DFT results

With TASK, we obtain for an O vacancy with an extra NH near the interface between amorphous InGaZnO4 and its amorphous SiO2 overlayer (structural model 2) (3.2 Å into the amorphous InGaZnO4 from interface 1) (remark: one site in one model; shallow levels aren't counted; the passivant doesn't stay bonded at the defect) a stable charge across the gap of amorphous InGaZnO4 of 0.00 e.
Calculations on an O atom (bonded to O; one of 2 alike) of gaseous ozone (O3) (isolated molecule) with RPBE ΔSCF on r²SCAN+rVV10 geometries yield a core-level O 1s binding energy (from the vacuum level, calibrated to one measured line) of 541.58 eV and a core-level O 1s binding-energy shift (relative to O bonded to 2 H in gaseous H2O) of 1.68 eV.
With DFT (r2SCAN), we obtain for P on O's site in monoclinic HfO2 (space group P21/c) (on the O site with 3 Hf neighbours at a mean 2.08 Å, net spin 0 μB at charge +5 and 1 μB at charge +4, in a metastable form at charge +4) (remark: it has rearranged away from the named sites; one charge is never the lowest (negative U); such barriers missed their lab check, and real ones can be far lower) a classical capture barrier from the configuration-coordinate curves (electron capture at charge +5) of 0.71 eV and a Marcus capture barrier (electron capture at charge +5) of 0.06 eV.
With rev-vdW-DF2, we obtain for an adlayer of atomic N on Si-terminated TiSi(210) (axes b < c < a) (0.97 nm² cell) (remark: not checked against measurements; the surface itself rearranges; the thin slab's top layer has slid) a mean formation energy per adsorbate (14.4 per nm², against N2(g)) of -1.00 eV.
Calculations on an isolated slab with 8 metal-atom layers built from bulk P42/nmc Hf0.5Zr0.5O2 in the (112) orientation (indexed on a 3.6 × 3.6 × 5.2 Å cell, Hf and Zr in alternate planes, with 3 × (O replaced by 2 F) on each face per 37 Å² cell) with r²SCAN+rVV10 (remark: not checked against measurements; the film left that phase as it relaxed, and what it became depends on the search) yield an excess stress per face along the cell's 5.06 Å edge (positive if tensile) of 0.29 N/m, an excess stress per face perpendicular to the cell's 5.06 Å edge (positive if tensile) of -1.86 N/m and a magnitude of the shear excess stress per face along the cell's 5.06 Å edge of 0.02 N/m.
Calculations on Pb on free-standing graphene with a 21.8° tilt GB (5-7 defects) (at the transition state for passing through) with r²SCAN+rVV10 yield a distance from the sheet's mid-plane of 0.79 Å, a Bader charge of Pb of 1.29 e, a Hirshfeld moment of Pb of 0.00 μB, a net spin moment of 0 μB, a shortest Pb-C distance of 2.08 Å and a deformation energy of the sheet of 12.19 eV.
Calculations on the reaction Ir(cod)* + O* → Ir(cyclo[CCH2CH2CHCHCH2CH2CH])* + OH* on Ir(111) (cod: 1,5-cyclooctadiene) with harmonic transition-state theory on r²SCAN+rVV10//rev-vdW-DF2 (remark: the same calculation in rev-vdW-DF2 missed its lab check on barriers) yield a log10 of the forward rate constant in s⁻¹ (200 °C, per site at unit coverages) of -1.2, a log10 of the forward rate constant in s⁻¹ (300 °C, per site at unit coverages) of 1.3, a log10 of the forward rate constant in s⁻¹ (400 °C, per site at unit coverages) of 3.1 and a log10 of the backward rate constant in s⁻¹ (300 °C, per site at unit coverages) of 1.6.
Calculations on an ordered monolayer of the amine C4H11N (R-NH2 → RNH2*, R = butyl) on bare Co(0001) (5.44 molecules per nm², 2 per cell) with rev-vdW-DF2 (remark: this kind of calculation missed its lab check; such tilts were far too large) yield a mean tilt of the tails from the surface normal of 18.5 degrees.
With transition-state theory on ωB97M-V//r²SCAN+rVV10, we obtain for the reaction C5H13O3Si* + H2O → C5H14O3Si + OH* at a full inhibitor layer of trimethoxy(propyl)silane (bound by Si(nPr)(OMe)3 + H* → SiC5H13O2* + CH4O; 1.6 per nm²) on a-Ta2O5 slab with 4.7 surface OH per nm² (1.27 nm² cell, gas at 10 Pa) (remark: r2SCAN+rVV10 missed its lab check on layers' densities and losses; one patch of a glass that a learned potential made; the loss may only thin the layer; the slab has a lower form) a log10 of the net rate per site in s⁻¹, ignoring competing reactions (150 °C) of -8.7, a log10 of the net rate per site in s⁻¹, ignoring competing reactions (250 °C) of -6.2, a log10 of the net rate per site in s⁻¹, ignoring competing reactions (350 °C) of -5.0 and a log10 of the net rate per site in s⁻¹, ignoring competing reactions (450 °C) of -4.2.
With scalar-relativistic PBE0, we obtain for a neutral Pd atom interacting with a neutral Os atom in vacuum (lowest electronic state found, relative to the separate atoms) (remark: not checked against measurements) an interaction energy (0.4 Å apart) of 7841.7 eV, an interaction energy (0.45 Å apart) of 5422.9 eV, an interaction energy (0.5 Å apart) of 3844.1 eV, an interaction energy (0.6 Å apart) of 2083.6 eV, an interaction energy (0.7 Å apart) of 1192.8 eV and an interaction energy (0.8 Å apart) of 693.0 eV.
With HSE06 on r²SCAN geometries, we obtain for an O atom (of a hydroxyl; neighbours Zn at 2.02 Å (which has 4 O), Zn at 2.27 Å (5 O), In at 2.30 Å (6 O); H at 0.972 Å; 0.97 Å from the defect) at interstitial H (charge -1; as a hydroxyl; nearest metals Zn at 2.5 Å, In at 2.5 Å, Zn at 2.6 Å, Zn at 2.6 Å and In at 2.7 Å) in amorphous InGaZnO_x (In/Ga/Zn molar ratio 1/1/4) (remark: such values missed their lab check; a learned potential made the glass; it may ionize in a larger cell; metals trap two of the electrons, and in HSE06 such forms are almost never as stable as charge +1; includes a lasting rearrangement of the glass) a quadrupole coupling C_Q of ¹⁷O of -5.84 MHz and a field-gradient asymmetry η of 0.47.
Calculations on Si3H8_ads → SiH3SiHSiH3_ads + H_ads on silicon-terminated NiSi2(111) with r²SCAN+rVV10//rev-vdW-DF2 (remark: the same calculation in rev-vdW-DF2 missed its lab check) yield an activation barrier from the adsorbed reactant of 0.52 eV and an energy of the transition state relative to the gas-phase reactant of 0.01 eV.